r²SCAN+rVV10 on r²SCAN geometries predicts that an extra Cu atom in amorphous LaAlO3 (charge -1, Fermi level at mid-gap, mean over cells' lowest sites) (remark: not checked against measurements; a learned potential made the glass) has a solution energy with bulk copper as the reference state of 3.23 eV and a solution energy relative to a free Cu atom of -0.90 eV.
RPBE on rescaled r²SCAN geometries gives oxygen trapped by the nickel vacancy in trinickel silicide (Ni3Si) [Pm-3m, No. 221] (O neighboring 1 Si and 2 Ni, vacancy creation included, reference states: O2(g) for added O, elemental nickel for removed Ni) (remark: not checked against measurements) an energy of solution ΔE_sol (ZPE not included) of 1.34 eV and a solution energy E_sol with r²SCAN ZPE of 1.37 eV.
PBEsol on r²SCAN geometries predicts that tungsten at an interstitial site (W_i) in dititanium nitride (Ti2N) [P42/mnm, No. 136] (remark: not checked against measurements; it pushes an atom of Ti off its site) has an impurity formation energy of W with μ_W = E_bulk(W) of 6.04 eV.
r2SCAN meta-GGA predicts that an extra In atom in amorphous SiO2 of low density (charge +1, Fermi level at mid-gap, mean over cells' lowest sites) (remark: not checked against measurements; the glass is a bond-switching model) has a solution energy with bulk indium as the reference state of 0.50 eV and a solution energy relative to a free In atom of -1.90 eV.
r²SCAN+rVV10 gives one NH3 molecule in hydrogenated amorphous silicon carbide (SiC:H) with 42% H (modelled as Si40C44H60) (at one cell's lowest site, centred 2.15 Å from the nearest atom of the undisturbed glass, closest contact H to H 1.98 Å) (remark: not checked against measurements; the glass is a bond-switching model) a solution energy (relative to the free gas, negative if bound) of -0.04 eV and a zero-point correction to the dissolution energy of 0.10 eV.
r²SCAN+rVV10 on rescaled r²SCAN geometries predicts that oxygen at an interstitial site (O_i) in nickel monoaluminide (NiAl) [Pm-3m, No. 221] (preferred site, O chemical potential from O2(g)) (remark: not checked against measurements) has an energy of solution ΔE_sol (ZPE not included) of -0.63 eV and a solution energy E_sol with r²SCAN ZPE of -0.59 eV.
PBE0-D3(BJ) on r²SCAN+rVV10 geometries predicts that one Ar atom in silicon oxycarbide (amorphous, 9 at% C, 0 at% H, model formula Si42C10O64) (min.-energy site, 1 cell, d(center–nearest atom) = 3.4 Å in pristine glass, min. contact d(Ar···O) = 3.41 Å) (remark: not checked against measurements; the glass is a bond-switching model) has a solution energy (relative to the free gas, negative if bound) of -0.26 eV.
r²SCAN+rVV10 on rescaled r²SCAN geometries gives carbon trapped by the aluminum vacancy in platinum dialuminide (PtAl2) [Fm-3m, No. 225] (C next to 4 Al and 1 Pt, host Pt displaced off the lattice sites, including the vacancy's formation, C taken from CH4 with release of H2, removed Al referred to the pure element) (remark: not checked against measurements) an energy of solution ΔE_sol (ZPE not included) of 5.31 eV and a solution energy E_sol with r²SCAN ZPE of 4.73 eV.
r²SCAN+rVV10 on rescaled r²SCAN geometries predicts that the C–vacancy complex in palladium (Pd) [Fm-3m, No. 225] (C coordination: 5 Pd, incl. E_f(vacancy), C source: CH4, H2 released) (remark: not checked against measurements; run without spin, though r2SCAN would give the crystal moments; a site further from the vacancy may bind it more) has an energy of solution ΔE_sol (ZPE not included) of 2.94 eV and a solution energy E_sol with r²SCAN ZPE of 2.38 eV.
PBEsol on r²SCAN geometries gives an extra Co atom in organosilicate glass (SiCOH) with one methyl group to each Si (charge +1, Fermi level at mid-gap, mean over cells' lowest sites) (remark: not checked against measurements; the glass is a bond-switching model) a solution energy with bulk cobalt as the reference state of 3.78 eV and a solution energy relative to a free Co atom of -2.04 eV.
PBE0-D3(BJ) on r²SCAN+rVV10 geometries predicts that one HCl molecule in porous low-k organosilicate glass (SiCOH) with two methyl groups per three Si atoms (simulated as Si27C18O45H54) (min.-energy site, 1 cell, d(center–nearest atom) = 2.9 Å in pristine glass, min. contact d(H···O) = 1.89 Å) (remark: not checked against measurements; the glass is a bond-switching model) has a solution energy (relative to the free gas, negative if bound) of -0.39 eV.
PBE0-D3(BJ) on r²SCAN+rVV10 geometries gives one H2 molecule in amorphous sp² network of BN (min.-energy site, 1 cell, d(center–nearest atom) = 3.05 Å in pristine glass, min. contact d(H···B) = 2.97 Å) (remark: not checked against measurements; the glass is a bond-switching model; for the intact gas, which may also react with the glass) a solution energy (relative to the free gas, negative if bound) of -0.16 eV.
DD-PBE0 on r²SCAN geometries gives an extra Pb atom in amorphous fluorosilicate glass (SiOF) with 7% F (total charge +1, EF halfway between the band edges, sample mean over cells with the metal at each cell's lowest-energy site) (remark: not checked against measurements; the glass is a bond-switching model) a solution energy relative to a free Pb atom of -1.55 eV.
r²SCAN+rVV10 on r²SCAN geometries gives an extra Ga atom in amorphous SiO2 (charge +3, Fermi level at mid-gap, mean over cells' lowest sites) (remark: not checked against measurements; a learned potential made the glass) a solution energy with bulk gallium as the reference state of 6.26 eV and a solution energy relative to a free Ga atom of 3.23 eV.
r²SCAN on r²SCAN+rVV10 geometries gives one Cl2 molecule in Si32C16O48H32 model of organosilicate glass (SiCOH) in which one bridge in four is CH2 (min.-energy site, 1 cell, d(center–nearest atom) = 2.84 Å in pristine glass, min. contact d(Cl···O) = 2.66 Å) (remark: not checked against measurements; the glass is a bond-switching model; for the intact gas, which may also react with the glass) a solution energy (relative to the free gas, negative if bound) of -0.14 eV.
r2SCAN meta-GGA gives interstitial P in CuAl2 [I4/mcm] (most stable site, P next to 4 Al, P taken from P2 gas) (remark: not checked against measurements) an energy of solution ΔE_sol (ZPE not included) of 0.12 eV and a solution energy E_sol including zero-point energy of 0.15 eV.
optB86b-vdW on r²SCAN geometries gives a substitutional silver impurity (Ag_Ta) in elemental tantalum (Ta) [Im-3m, No. 229] (remark: not checked against measurements) an impurity formation energy of Ag with μ_Ag = E_bulk(Ag) of 0.75 eV.
rev-vdW-DF2 on r²SCAN+rVV10 geometries gives one H2O molecule in amorphous SiOCN (hydrogen content 11 at.%, cell composition Si40O40N18C10H14) (min.-energy site, 1 cell, d(center–nearest atom) = 2.18 Å in pristine glass, min. contact d(O···H) = 2.04 Å) (remark: not checked against measurements; the glass is a bond-switching model; for the intact gas, which may also react with the glass) a solution energy (relative to the free gas, negative if bound) of -0.67 eV.
HSE06 on r²SCAN geometries predicts that an excess Na atom dissolved in OSG (SiCOH) with 1 methyl : 3 Si (total charge +1, EF halfway between the band edges, sample mean over cells with the metal at each cell's lowest-energy site) (remark: not checked against measurements; the glass is a bond-switching model) has a solution energy relative to a free Na atom of -2.62 eV.
r²SCAN on r²SCAN+rVV10 geometries gives one Xe atom in organosilicate glass (SiCOH) with one methyl group to three Si (modelled as Si30C10O55H30) (at one cell's lowest site, centred 2.72 Å from the nearest atom of the undisturbed glass, closest contact Xe to H 3.14 Å) (remark: not checked against measurements; the glass is a bond-switching model) a solution energy (relative to the free gas, negative if bound) of 0.03 eV.
PBE0-D3(BJ) on r²SCAN+rVV10 geometries predicts that one HCl molecule in a-C:H with 36 at.% H (modeled as C96H54) (deepest energy well in a single cell, centered 2.36 Å from the closest atom of the undisturbed matrix, with a closest H–H contact of 2.07 Å) (remark: not checked against measurements; the glass is a bond-switching model; for the intact gas, which may also react with the glass) has a solution energy (relative to the free gas, negative if bound) of 0.17 eV.
r²SCAN+rVV10 on r²SCAN geometries predicts that an extra Cs atom in amorphous fluorosilicate glass (SiOF) with 7% F (total charge +1, EF halfway between the band edges, sample mean over cells with the metal at each cell's lowest-energy site) (remark: not checked against measurements; the glass is a bond-switching model) has a solution energy with bulk cesium as the reference state of -3.16 eV and a solution energy relative to a free Cs atom of -3.92 eV.
optB86b-vdW on r²SCAN geometries gives a silver dopant on a tantalum site (Ag_Ta) in ditantalum carbide (Ta2C) [P-3m1, No. 164] (chemical potentials bounded by the elemental phases or spontaneous vacancy formation, competing compounds not considered) (remark: not checked against measurements) a defect formation energy of dissolved Ag, Ta-rich chemical potentials, bulk Ag reference of 3.84 eV and a defect formation energy of dissolved Ag, C-rich chemical potentials, bulk Ag reference of 2.84 eV.
PBEsol on r²SCAN geometries predicts that an extra Mo atom in amorphous Mo2C (relaxed from the largest voids, mean over sites) (remark: not checked against measurements; a learned potential made the glass) has a solution energy with bulk molybdenum as the reference state of 0.81 eV.